## Ba2Li6In (P-3m1, #164), uniaxially strained by -3% along [0001]
LDA results
remark: doubtful: the k-mesh, or the interpolation on it, may be too coarse
near-Fermi-level density of states (DOS, window half-width ≈ 0.2 eV): 0.704 states/eV per atom
energy relative to the unstrained structure: 0.801 meV atom⁻¹
σ_uniaxial (tensile > 0): -0.302 GPa

## CdPbSeTe (P4/nmm, #129), at 1 GPa
r²SCAN results
median of the energy distribution of optical transitions: 2.616 eV

## TiTaNiCu2 (P4/nmm, #129), -2.4% equibiaxial strain in (110)
r²SCAN results
near-Fermi-level density of states (DOS, window half-width ≈ 0.2 eV): 0.517 states/eV per atom
energy relative to the unstrained structure: 18.52 meV atom⁻¹
mean in-plane normal stress in the tension-positive convention: -8.712 GPa

## AgCu4CoSn2 (Pmm2, #25), -1% equibiaxial strain in (010)
r²SCAN results
net spin moment: 0.23 Bohr magnetons per atom

## Sr4ZnCdSi4O2S12 (P-4, #81), uniaxially strained by +2% along [100]
RS-DDH results
computed electronic band gap: 4.96 eV

## Sr3Mg2Ag2Bi4 (P-3m1, #164), -2.4% equibiaxial strain in (0001)
PBEsol results
V/N: 29.3 Å3/atom

## triclinic magnesium pyrovanadate, +1.5% equibiaxial strain in (001)
r²SCAN results
electron effective mass: 6.17 mₑ

## ScFeAl2 (Cmcm, #63), non-spin-polarized
PBEsol results
unit-cell parameter a: 3.810 Å
b lattice parameter: 9.355 Å
unit-cell parameter c: 7.022 Å
calculated density: 4.107 g/cm3
average nearest-neighbor distance: 2.500 Å

## Na2ScSbSe4 (P2/m, #10)
PBEsol results
bulk modulus: 43 GPa

## SrCaS4 (C2/m, #12)
PBEsol results
V/N: 24.1 Å3/atom

## CHBr3 (P63, #173), at 8 GPa
LDA results
remark: doubtful
hole effective mass mh* harmonically averaged over directions: 1.556 mₑ

## Nb3S2Te4 (P3m1, #156)
GAM results
remark: doubtful: it includes the strain energy of another functional's geometry
ΔEf: -0.22 eV atom⁻¹

## antiferrodistortive strontium titanium oxide
HSE06+BSE results
exciton binding energy (lowest direct state): 0.388 eV
refractive index n at 589 nm with electron-hole interaction: 2.492
measured: SrTiO3 (cubic, Pm-3m): refractive index = 2.38 (at 656.3 nm)

## In2ScN3 (P3m1)
r²SCAN0 results
computed electronic band gap: 2.55 eV

## Y2Ir6B (Fm-3m, #225)
r²SCAN results
V/N: 15.3 Å3/atom

## IrSb (Fm-3m, #225)
HSE06 results
remark: doubtful: it includes the strain energy of another functional's geometry
ΔEf: 0.12 eV atom⁻¹